{"formula": "LiTl3O2", "sg": "#12", "xc": "r2SCAN+rVV10 shifted to the HSE06 gap", "refractive index at 589 nm (at 42° from c)": 3.24, "refractive index at 589 nm (along b)": 3.41, "refractive index at 589 nm (at 23° from a)": 4.32}
{"formula": "C10H6N2O4S", "sg": "#2", "xc": "r2SCAN+rVV10 shifted to the HSE06 gap", "refractive index at 589 nm (at 48° from a)": 1.56, "refractive index at 589 nm (at 51° from c)": 2.12, "refractive index at 589 nm (at 39° from b)": 2.60}
{"formula": "BaLaAgSeS2", "sg": "#63", "xc": "r2SCAN+rVV10 shifted to the HSE06 gap", "refractive index at 589 nm (along a)": 2.63, "refractive index at 589 nm (along b)": 2.55, "refractive index at 589 nm (along c)": 2.58}
{"formula": "TiSn2V3(PO4)6", "sg": "P1", "xc": "r2SCAN+U shifted to the HSE06 gap", "refractive index at 589 nm (nearly perpendicular to the ab plane)": 1.17, "refractive index at 589 nm (at 39° from a)": 1.35, "refractive index at 589 nm (at 10° from b)": 1.88}